Calculated properties

r²SCAN+rVV10 predicts that a (0001) slab of Sc2CrCo3 (#194) has a specific surface energy of 2.00 J/m2.
DFT-r2SCAN predicts that strontium thioaluminate (#97) has a density of 2.71 g/cm^3 and a cohesive energy of 4.65 eV atom⁻¹.
DFT-HSE06 predicts that MgTiO2 (#160) has a calculated minimum direct band gap of 2.35 eV, a density of 4.64 g/cm^3 and a signed distance to the hull of all other phases (positive above) of 115 meV atom⁻¹.
r²SCAN+rVV10 gives VSbF8 (#4) a calculated bandgap energy of 1.52 eV.